Q: What does SevenNet-l3i5 (machine-learned potential) give for gallium incorporated on the aluminum sublattice (Ga_Al) (next to 8 Ni) in orthorhombic Ni₃CuAl₄ (space group No. 47) (1 out of 16)?
A: The substitution energy is 0.6 eV.

Task: estimate the r2SCAN+SOC result for the (110) surface of monoclinic Ta₂S₃ (space group No. 11) (11.4 Å thick).
Answer: ionization energy 3.5 eV

Q: What does r2SCAN give for lithium incorporated on the gold sublattice (Li_Au) in rhombohedral Y₃Au₂Al₇ (space group No. 166) (doped with 16.7% lithium)?
A: The density of states within about 0.4 eV of the Fermi level is 0.341 states/eV per atom.

Task: estimate the N12 result for antimony incorporated on the tungsten sublattice (Sb_W) (11-fold site) in monoclinic WAl₄ (space group No. 8) (1 out of 6) (remark: doubtful: it includes the strain energy of another functional's geometry).
Answer: substitution energy 2.3 eV

Q: What does MACE-MPA-0 (machine-learned potential) give for orthorhombic Cd₂HgS₂Se (space group No. 36)?
A: The formation energy is -0.5 eV per atom.

Task: estimate the HSE06+D3(BJ) result for trigonal NbPt₃S₈ (space group No. 164) (remark: doubtful: the cell and its end members may not have kept one structure).
Answer: energy of mixing from PtS2 and NbS2 in the P-3m1 structure 132.2 meV/atom

Q: What does PBEsol give for orthorhombic Ca₈BiSbTe₄Br₂ (space group No. 21)?
A: The hole mass (harmonic mean over directions) is 0.255 m_e, the median energy of the optical transitions is 3.925 eV and the energy of mixing from Ca4BiTe2Br and Ca4SbTe2Br in the Cccm structure is 0.045 meV/atom.

Task: estimate the HSE06 result for the (010) surface of orthorhombic ScNb₂B₄ (space group No. 71) (5.0 Å thick).
Answer: calculated band gap 0.0 eV